Computed values

[harmonic transition-state theory on RPBE//rev-vdW-DF2] SiCl3OCH3* → SiCl2OCH3* + Cl* on the Si-terminated NbSi2(10-12) surface (remark: DFT didn't follow the whole path): log10 of the backward rate constant in s⁻¹ (300 °C, per site at unit coverages) = -4.0, log10 of the reaction probability per collision from the gas (300 °C) = -16.2
[harmonic transition-state theory on rev-vdW-DF2] NiCl2 + SiCl3 → NiCl + SiCl4 reaction with all species adsorbed on Si-terminated NiSi2(111) (remark: this method missed its lab check on barriers; only an estimate, as no saddle converged; further bonds break past the saddle): log10 of the backward rate constant in s⁻¹ (300 °C, per site at unit coverages) = 8.2
[harmonic transition-state theory on RPBE//rev-vdW-DF2] loss of one Br atom from adsorbed WBr5 to the surface, forming WBr4* and Br*, on Si-terminated WSi2(112) in the tetragonal phase (remark: the surface itself rearranges; the barrier may be too low, as DFT didn't follow the whole path): log10 of the backward rate constant in s⁻¹ (300 °C, per site at unit coverages) = 6.5
[harmonic transition-state theory on rev-vdW-DF2] CH3NH2* dissociation into CH3NH* + H* on ScSi(010) (Sc/Si termination, c < a < b setting) (remark: this method missed its lab check on barriers): log10 of the backward rate constant in s⁻¹ (300 °C, per site at unit coverages) = -0.7, log10 of the reaction probability per collision from the gas (300 °C) = -1.1
[harmonic transition-state theory on RPBE//rev-vdW-DF2] the reaction Rh(C2H4)2(Cp)* → Rh(C2H4)(Cp)* + C2H4* on Si-terminated MnP-type RhSi(011) (axes b < a < c): log10 of the backward rate constant in s⁻¹ (300 °C, per site at unit coverages) = -2.6, log10 of the reaction probability per collision from the gas (300 °C) = -11.9
[harmonic transition-state theory on RPBE//rev-vdW-DF2] reaction HCl* + O* → OH* + Cl* on Ni/Si-terminated NiSi(111) precovered with 10.4 O per nm², slab area 1.16 × 10⁻¹⁴ cm² per cell (remark: the surface itself rearranges; the layer rearranges into a lower form than its reference; an adsorbed state may be short-lived; the layer has a lower arrangement that the search missed; the layer rearranges into a higher form than its reference, and a lower one may exist; the search may have missed a lower arrangement of the layer; may include a further rebuilding of the surface): log10 of the backward rate constant in s⁻¹ (300 °C, per site at unit coverages) = 3.9
[harmonic transition-state theory on RPBE//rev-vdW-DF2] surface step MoI4* + Si* ⟶ MoI3* + SiI* on tetragonal MoSi2(112) terminated by Si (remark: the surface itself rearranges; a lower path, on which other bonds change too, may exist): log10 of the backward rate constant in s⁻¹ (300 °C, per site at unit coverages) = -9.2
[harmonic transition-state theory on r2SCAN+rVV10//rev-vdW-DF2] elementary step RuF* → Ru* + F* on Ru(0001) in the presence of 11.8 preadsorbed O* per nm², slab area 1.02 × 10⁻¹⁴ cm² per cell (remark: the same calculation in rev-vdW-DF2 missed its lab check on clean surfaces' barriers; the products may have a lower form, or attract): log10 of the backward rate constant in s⁻¹ (300 °C, per site at unit coverages) = 11.6